Calculated properties

With N12, we obtain for TiVNi$_{2}$Si$_{3}$Ge (C2/m, monoclinic) (remark: doubtful: it includes the strain energy of another functional's geometry) a formation energy referenced to the I4/mmm phases of TiVNi$_{2}$Si$_{4}$ and TiVNi$_{2}$Ge$_{4}$ of 5.405 meV per atom.